Calculations on N on O's site in anatase TiO2 in I41/amd (charge 0, spin 1/2, about C2v symmetry, nucleus: Ti with 5 O at 1.92 to 2.00 Å and 1 N at 1.98 Å, 1.98 Å from the atom with the most spin, mean of 2 alike) with r²SCAN on HSE06 geometries (remark: this charge is never the stable one; in a test radical the isotropic part was over 25% off the all-electron value) yield an isotropic ⁴⁷Ti hyperfine coupling a of 6.50 MHz and an axial ⁴⁷Ti hyperfine coupling b (A∥ = a + 2b) of 0.20 MHz.

Calculations on interstitial Ti in beta-Si3N4 in P63/m (charge +2, spin 1, about S6 symmetry, nucleus: Ti with 6 N at 2.39 Å, part of the defect and with the most spin) with r²SCAN on HSE06 geometries (remark: transition-metal guests' couplings missed their lab check; much of the isotropic part may be the PAW potential's error; the orbital term is left out, and may be large; in a test radical the isotropic part was over 25% off the all-electron value) yield an isotropic ⁴⁷Ti hyperfine coupling a of 16.3 MHz.